[DFT (PBEsol)] BeCd4STe4 in Imm2, #44 (remark: doubtful: the cell and its end members may not have kept one structure): energy of mixing from Be5STe4 and Cd5STe4 in the Imm2 structure = 53.92 meV/atom